- NaTeOF5 (P1): r2SCAN+rVV10 volume 14.0 Å³ per atom
- BaCa₄Te₅ (R3̄m, no. 166): HSE06 computed band gap 2.10 eV
- SrPtTe (P2₁3, no. 198): r2SCAN volume 28.1 Å³ per atom
- AgSc₁₈Ga₅O₃₆ (P1̄, no. 2): HSE06 formation energy -3.17 eV per atom
- SrBi2O4 (C2/m): r2SCAN+rVV10 volume 17.8 Å³ per atom
- PdPt₃Sn₄S₄ (Pca2₁, no. 29), (010) facet: PET-MAD, on structures that it relaxed and DFT didn't (remark: on (010), next to Pd and S) barrier to splitting gaseous H2 by a learned potential, which relaxed the structures 0.78 eV, transition-state energy for splitting H2 by a learned potential, which relaxed the structures 0.78 eV, energy of H2's fragments side by side by a learned potential, which relaxed the structures 0.32 eV
- Al₂Te₃ (aluminum telluride) (Cmc2₁, no. 36): HSE06 density 4.43 g/cm³, energy above competing phases 31 meV/atom [lab value: Al2Te3 (defect wurtzite): density 4.5 g/cm³]
- SrIn₂Se₄ (Pnma, no. 62): HSE06 computed least direct gap 1.43 eV, computed band gap with spin-orbit coupling 1.28 eV
- chalcopyrite-type CuPN₂: HSE06 computed least direct gap 3.64 eV
- ZnSiSe (Pmn2₁, no. 31): r2SCAN computed band gap 1.71 eV
- Lu₃Al₅O₁₂ (LuAG) (Ia3̄d, no. 230): r2SCAN volume 10.5 Å³ per atom
- CsTa8Si8N20 (P-6m2): r2SCAN+rVV10 bulk modulus 112 GPa